Calculated properties

Calculations on an O atom (bonded to 1 In, 1 Ga and 2 Zn at 1.95 to 2.22 Å) in a-InGaZnO<sub>4</sub> (cooling rate 3 K/ps) (defect-free, melt-quenched sample 3) with HSE06 on r²SCAN geometries (remark: such values missed their lab check; a learned potential made the glass) yield a ¹⁷O C_Q of 3.33 MHz.